First-principles data

wurtzite aluminium nitride, interstitial C atom, +2 charge state, 1 × 10²⁰ defects per cm³, excluding scattering by free carriers, isotropic average by r2SCAN + T-matrix and Boltzmann transport (remark: this method missed its lab check on dopants that give free carriers; the defect's scattering is probably a little low) → κph at T = 200 K 155 W/(m K), κph at T = 400 K 91.3 W/(m K), κph at T = 600 K 67.9 W/(m K)
4H-carborundum, Nb-for-C substitution, polytype 4H, C k-site, q = +2, 1 unpaired e⁻, Nb relaxed off-site, carrier scattering excluded, N_def = 1E20/cm³, directional avg. by PBEsol (partly with r2SCAN force constants) + T-matrix and Boltzmann transport (remark: the same calculation in r2SCAN missed its lab check on dopants that give free carriers; the defect's scattering is probably a little low; leaves out scattering by the defect's spin or reorientation; from a small supercell, whose images affect the defect strongly) → κph at T = 200 K 199 W/(m K), κph at T = 400 K 93.7 W/(m K), κph at T = 600 K 66.7 W/(m K)
zinc-blende boron nitride, Mg-for-B substitution, q = -1, n_def = 1 × 10²⁰ cm⁻³, no scattering by free carriers by HSE06 (partly with r2SCAN force constants) + T-matrix and Boltzmann transport (remark: the same calculation in r2SCAN missed its lab check on dopants that give free carriers; the defect's scattering is probably a little low) → κph at T = 200 K 780 W/(m K), κph at T = 400 K 340 W/(m K), κph at T = 600 K 278 W/(m K)
diamond (carbon), substitutional Na dopant, neutral charge state, spin moment 3 μB, defect density 1×10²⁰ cm⁻³ by HSE06 (partly with r2SCAN force constants) + T-matrix and Boltzmann transport (remark: the same calculation in r2SCAN missed its lab check; leaves out scattering by the defect's spin or reorientation; from a small supercell, whose images affect the defect strongly; rough, as an atom is too loosely held to be harmonic) → κph at T = 200 K 678 W/(m K), κph at T = 400 K 544 W/(m K), κph at T = 600 K 467 W/(m K)
ZnInGaO4 (R3m), V on Ga's site, ordered model, charge +2, no free-carrier scattering, 1e20 defects/cm³, averaged over directions by PBEsol (partly with r2SCAN force constants) + T-matrix and Boltzmann transport (remark: the same calculation in r2SCAN missed its lab check on dopants that give free carriers; the defect's scattering is probably a little low; the real, disordered material conducts heat much less well) → κph at T = 200 K 35.3 W/(m K), κph at T = 400 K 15.1 W/(m K), κph at T = 600 K 9.57 W/(m K)